Calculated properties

1. O interstitial in amorphous In-Ga-Zn-O (In:Ga:Zn = 2:1:2), site that forms a peroxide in charge state 0, with one O bonded to Zn at 1.99 and 1.99 Å and the other to Zn at 1.96 Å and In at 2.24 Å: DFT-r2SCAN (remark: a learned potential made the glass; not checked against measurements, and a related check on crystals missed; one site in one model) ε(0/-2) − E_v 0.78 eV